With r²SCAN, we obtain for Nb4CN4 (I4/m) a density of 7.00 g/cm^3, an energy relative to the most stable decomposition products of 169 meV atom⁻¹, a cohesive energy per atom of 6.85 eV/atom and an electronic DOS g(EF) of 0.13 per eV per atom.
Calculations on La₇In₃O₂ (I4/mmm) with r²SCAN yield an E_f of -1.39 eV/atom.
With r²SCAN, we obtain for NaNb₉C₆Se₆ (P3̄1m) a density of 6.41 g/cm^3, an energy relative to the most stable decomposition products of 45 meV atom⁻¹, a cohesive energy per atom of 6.27 eV/atom and an electronic DOS g(EF) of 0.37 per eV per atom.
With the study of adsorption in HSE06+D4 (starting from r2SCAN's structures), we obtain for a (101̄)-oriented surface of SrCa₃GeSi (P2₁/m) an adsorption energy of sulfur from HSE06 with the D4 dispersion correction of -2.72 eV.
With r2SCAN+rVV10, we obtain for a (001)-oriented surface of KBeSb (P4/nmm) a surface energy γ of 0.19 J m⁻².
Calculations on MgMo3N4 (P63mc) with GGA-PBEsol yield a bulk modulus of 292 GPa.
Calculations on SrBiAlTiO₆ (R3) with r²SCAN yield a net magnetic moment μ of 0.00 μB/atom.
With r²SCAN, we obtain for HfZnGa₂ (P4/mmm) a density of 9.84 g/cm^3, an energy relative to the most stable decomposition products of -5 meV atom⁻¹, a cohesive energy per atom of 3.80 eV/atom and an electronic DOS g(EF) of 0.23 per eV per atom.
Calculations on theta-aluminum(III) oxide with r²SCAN yield a net magnetic moment μ of 0.00 μB/atom.
With GGA-PBEsol, we obtain for a (102)-oriented surface of Pt₁₁Ge₆ (P4̄m2) a surface energy γ of 1.25 J m⁻².
Calculations on CuV₃O₉ (P6̄c2) with HSE06 yield a computed bandgap of 2.23 eV.
Calculations on Ba15GdSc16O40 (Pm) with r²SCAN (remark: the magnetic order is undecided) yield a largest atom-resolved magnetic moment of 6.86 μ_B, a saturation magnetisation μ_0M_s of 0.06 T and an energy by which FM order is favored over the best competing order of 3 meV per magnetic atom.
With r²SCAN, we obtain for CsBaRu₂Ir₂As₄ (P4̄m2) a computed bandgap of 0.00 eV.
With r²SCAN, we obtain for LiCoAl₂ (P4/mmm) a largest atom-resolved magnetic moment of 0.77 μ_B, a saturation magnetisation μ_0M_s of 0.00 T, a magnitude of the spin polarization at the Fermi level of 0.00 % and an energy by which FM order is favored over the best competing order of -5.6 meV per magnetic atom.
With HSEsol, we obtain for Ag₈Mg₃PdSi₄Se₁₆ (P4̄m2) a largest atom-resolved magnetic moment of 0.73 μ_B and a saturation magnetisation μ_0M_s of 0.03 T.
Calculations on MnTiTa₁₃W₁₃O₇₇ (R3) with r2SCAN+rVV10 yield a volume of 15.2 Å³ per atom.
With r²SCAN, we obtain for Mo₃Au₂N₂ (P6₃/mmc) a shear modulus of elasticity of 78 GPa and a Young's modulus of 212 GPa.
Calculations on NaNbTe₂ (P6₃/mmc) with the study of doping limits (r2SCAN+rVV10, against HSE06's band edges) yield a p-type doping limit above the VBM of -1.13 eV and an n-type dopability limit below the conduction-band minimum (CBM) of 0.89 eV.
With r²SCAN, we obtain for a (101̄4)-oriented surface of ordered Ge₀.₅Si₀.₅ (R3̄m) a surface energy γ of 1.27 J m⁻².
Calculations on RbAgZrSeS₂ (Cmcm) with r²SCAN yield a volume of 25.4 Å³ per atom.
Calculations on Na₃C₂As (R3̄m) with GGA-PBEsol yield a net magnetic moment μ of 0.00 μB/atom.
Calculations on CaCoNiSi2 (I-4m2) with r2SCAN with the RPA's correction yield a RPA-corrected average energy of a set of vacancies of 2.04 eV.
With r²SCAN, we obtain for SrAl₂C₂ (Fddd) a density of 3.94 g/cm^3, an energy relative to the most stable decomposition products of -17 meV atom⁻¹ and a cohesive energy per atom of 5.08 eV/atom.
Calculations on NaLiCaZrF₈ (I4̄) with HSE06 yield a computed bandgap of 8.60 eV.